1. Mn2Ca2C3 (No. 12): HSE06 calculated bandgap 0.0 eV
2. MgCoP2O7 (C2): r2SCAN+U mean local plus induced spin moment per Co atom 3 μB
3. Sr3TiIrO7 (I4mm): r²SCAN mean atoms-in-molecules (AIM) basin volume for Sr 16.1 Å^3, mean atoms-in-molecules (AIM) basin volume for Ti 6.7 Å^3, mean atoms-in-molecules (AIM) basin volume for Ir 11.4 Å^3, mean atoms-in-molecules (AIM) basin volume for O 12.9 Å^3
4. WVAsP (No. 31): r²SCAN N(EF) 0.43 per eV per atom